First-principles data

diamond cubic Si in Fd-3m, N on Si's site next to a vacancy of Si, charge 0, spin 1/2, about Cs symmetry, nucleus: Si with 3 Si at 2.36 to 2.48 Å, 3.65 Å from the atom with the most spin, mean of 2 alike | r2SCAN on HSE06 geometries (remark: the isotropic part lacks core polarization) | ²⁹Si isotropic hyperfine coupling constant -47.5 MHz | silicon-29 dipolar hyperfine coupling constant (A∥ − A_iso)/2 -2.50 MHz